Computed values

According to r2SCAN on HSE06 geometries, a Li substitutional on Al (Li_Al) in AlN (aluminum nitride) (charge 0, spin 1, about Cs symmetry, nucleus: Al with 4 N at 1.87 to 1.89 Å, 1.89 Å from the atom with the most spin, mean of 2 alike) (remark: the sign means little, as η is near 1) has a ²⁷Al quadrupolar coupling constant of -3.47 MHz.

According to DD-PBE0 on HSE06 geometries, a pair made of a F substitutional on O and a Ga substitutional on Al (F_O–Ga_Al) in theta-Al2O3 (space group C2/m) (charge 0, spin 1/2, on the Al site with 4 O at a mean 1.77 Å and the O site with 3 Al at a mean 1.83 Å, about Cs symmetry, nucleus: Al with 6 O at 1.82 to 2.02 Å, 3.25 Å from the atom with the most spin, mean of 2 alike) (remark: this charge is never the stable one) has a ²⁷Al quadrupolar coupling constant of -5.04 MHz and a Voronoi atomic spin population ρ of 0.005 electrons.